Calculated properties

- AlB3As4 (R3m, No. 160): DFT-HSE06 theoretical lowest direct band-gap energy E_dir 1.638 eV
- HfSiC2 (Pmm2, No. 25): r²SCAN+rVV10 E_form 0.40 eV/atom
- Yb3Ag2HgGe3 (Cm, No. 8): DFT-HSE06 (remark: doubtful: it includes the strain energy of another functional's geometry) configurational energy (Amm2 ordering taken as zero) 2.637 meV atom⁻¹
- C4H4N8 (P21/c), at 0.5 GPa: DD-RSH-CAM theoretical lowest direct band-gap energy E_dir 5.133 eV
- Au3Ni5 (I-4m2, No. 119), spins ferromagnetic: r²SCAN+rVV10 magnetic moment per atom 0.39 μ_B/atom
- In3GaP3Sb (Cm, No. 8), -3% uniaxial strain along [010]: PET-OMAD-S (machine-learned potential) energy relative to the unstrained structure 4.795 meV atom⁻¹, applied uniaxial stress (σ > 0 for tension) -1.983 GPa
- C4H5N3Se (P-1, No. 2), at 3 GPa: HSE06+D3 theoretical lowest direct band-gap energy E_dir 4.387 eV
- Ta7Co (Im-3m): HSE12s theoretical energy gap 0.00 eV
- Fe2Si8As3P5 (P1, No. 1), P1 order with 47% unlike pairs: PET-OMat-S (machine-learned potential) E_form -0.20 eV/atom
- NaAuTe2 (C2/m, No. 12): DFT-HSE06 average DOS within approximately ±0.2 eV of the Fermi level 0.127 states/eV per atom
- YMn2Co2 (I4/mmm): DFT-PBEsol (remark: not the ground state) average DOS within approximately ±0.2 eV of the Fermi level 1.346 states/eV per atom, electron spin polarization in an energy window around E_F 49.18 %, maximum spin magnetic moment on a single atom 2.156 μB
- InAl3SbAs3 (P3m1, No. 156): PET-OMat-S (machine-learned potential) elastic constant C44 25.90 GPa, Hill-averaged Poisson ratio 0.269, empirical-model Hv 4.564 GPa, polycrystalline longitudinal sound velocity 4.760 km s⁻¹, polycrystalline transverse sound velocity 2.674 km s⁻¹, Debye temperature Θ_D from the average sound velocity 296.7 K